Calculated properties

1. orthorhombic Ta2Ti3C5 (Immm), (010) surface plane, 8.7 Å film: MS0 work function 3.73 eV
2. HfSe (I41md), (100) surface, 8.8 Å film: PBEsol work function 4.17 eV
3. tetragonal Mg6LaIn2 (P4/mmm): r2SCAN-L density of states within about 0.4 eV of the Fermi level 0.396 states/eV per atom
4. BaPdGa6 (P4/mmm): r2SCAN-L density of states within about 0.4 eV of the Fermi level 0.322 states/eV per atom
5. monoclinic Ca2CrTaO6 (C2/m), Cr-site Ti (TiCr), 1 in 4: PBEsol (remark: not the ground state; doubtful: the run may have ended in a false, metastable or unconverged electronic or spin state) net spin moment of the cell 8 μB
6. trigonal Sc2Ir3Ga (P-3m1), Ga-site Sn (SnGa), 1 in 6: r²SCAN substitution energy 0.84 eV
7. rhombohedral Zn7SeTe6 (R3m), neutral Se-on-Te antisite (SeTe) (site 5 of 6), 42-atom cell, from the pure elements: HSE06 (remark: doubtful: it includes the strain energy of another functional's geometry) formation energy -0.56 eV
8. monoclinic MoAl5 (C2/c), Mo-site Sr (SrMo), 1 in 6: r2SCAN-L (remark: doubtful: it includes the strain energy of another functional's geometry) substitution energy 4.39 eV